Simulation summary

According to DFT-HSE06, the (100) surface of Pt4ZnAl3 (space group I4/mmm) (6.0 Å film) has a work function Φ of 4.78 eV.